We ran r²SCAN with spin-orbit coupling on In3AsSe3 in P3m1, #156 and found that its E_inv (r2SCAN, negative for inverted bands) is -0.26 eV.
We ran r²SCAN with spin-orbit coupling on tetradymite-type Bi2Te2Se and found that its E_inv (r2SCAN, negative for inverted bands) is -0.25 eV.
We ran r²SCAN with spin-orbit coupling on Sr2HgSn in Fm-3m and found that its E_inv (r2SCAN, negative for inverted bands) is 0.01 eV.